compound & space group & case & method & result \\
\hline
BaGdO$_3$ & R$\bar{3}$c, #167 & - & r2SCAN & net magnetization 1.20 μB per atom \\
GaAlO$_3$ & P2$_1$/m, #11 & (100) surface & the study of adsorption in HSE06+D4 (starting from r2SCAN's structures) & HSE06-D4 E$_{ad}$ of F 2.84 eV \\
Lu$_4$Ta$_{12}$O$_{35}$S & P1, #1 & - & r2SCANh & net magnetization 0.00 μB per atom \\
TaP & P6$_3$/mmc, #194 & (10$\bar{1}$2) surface & r2SCAN & surface formation energy 2.06 J/m² \\
Y$_3$Cd$_2$Ga$_4$Ge$_2$ & P$\bar{3}$m1, #164 & (01$\bar{1}$4) surface & r2SCAN & work function Φ 3.89 eV \\
BeAl$_2$C$_2$ & Ibca, #73 & - & HSEsol & calculated smallest valence-to-conduction band separation at the same k-point 1.21 eV; mass density 2.91 g/cm3; energy relative to competing phases 74 meV per atom \\
Mg$_9$Al & P$\bar{6}$m2, #187 & - & r2SCAN & mass density 1.88 g/cm3; energy relative to competing phases 26 meV per atom; cohesive energy per atom 1.88 eV/atom; DOS at the Fermi level 0.35 per eV per atom \\
LiZr$_3$Pd$_2$N & Pmma, #51 & - & r2SCAN & modulus of elasticity in shear 38 GPa; elastic modulus (E) 101 GPa \\
MgZnAl$_2$GeTe$_3$ & P2$_1$, #4 & - & HSE06 & net magnetization 0.00 μB per atom \\
Rh$_2$ZrSn & I4/mmm, #139 & - & r2SCAN & modulus of elasticity in shear 67 GPa; elastic modulus (E) 181 GPa \\
WNiPd & Pmmn, #59 & (110) surface, non-spin-polarized & r2SCAN & work function Φ 5.03 eV \\
AcInGe & Cmcm, #63 & (001) surface & r2SCAN & surface formation energy 0.49 J/m² \\